DFT results

Zr2CSn MAX phase (P63/mmc) / DFT-r2SCAN / density of states within about 0.2 eV of the Fermi energy: 0.378 states/eV per atom
bcc Hg / r2SCAN+D3(BJ) / density of states within about 0.2 eV of the Fermi energy: 0.191 states/eV per atom / mean carrier speed at the Fermi energy: 10.02 10⁵ m/s
TiMo (Cmmm), (010) facet, 4.7 Å thick / r2SCAN+SOC / density of states within about 0.2 eV of the Fermi energy: 1.159 states/eV per atom
MnAlGe, thin (001)-oriented layer, thickness of about 12 Å, with substitution of the outermost Al by In / DFT-PBE / density of states within about 0.2 eV of the Fermi energy: 0.488 states/eV per atom / near-E_F spin polarization: -16.01 % / largest single-site spin moment (m_max): 1.847 μ_B
face-centered cubic Au, (111) facet, 14.1 Å thick / DFT-PBE / density of states within about 0.2 eV of the Fermi energy: 0.291 states/eV per atom
Hf3CN2 (Immm), (001) surface, 14.5 Å film / DFT (LDA) / density of states within about 0.2 eV of the Fermi energy: 0.324 states/eV per atom
NiZnGa₄ (C2/m), (100) facet, 6.7 Å thick / DFT (LDA) (remark: doubtful: the k-mesh, or the interpolation on it, may be too coarse) / density of states within about 0.2 eV of the Fermi energy: 0.490 states/eV per atom
PdSn₄ (Ccce), (110) facet, 8.4 Å thick / DFT-PBEsol / density of states within about 0.2 eV of the Fermi energy: 0.470 states/eV per atom
Li₂Sn₅ (P4/mbm), (100) facet, 5.1 Å thick / DFT-PBEsol / density of states within about 0.2 eV of the Fermi energy: 0.429 states/eV per atom
hexagonal NiSe, (101̄0) facet, 9.4 Å thick / DFT (LDA) / density of states within about 0.2 eV of the Fermi energy: 0.612 states/eV per atom
PdNiGeSi (Pmn2₁), (100) facet, 5.2 Å thick / DFT-PBEsol / density of states within about 0.2 eV of the Fermi energy: 0.444 states/eV per atom
TaIrSi₂ (Pmn2₁) / DFT-PBE / density of states within about 0.2 eV of the Fermi energy: 0.395 states/eV per atom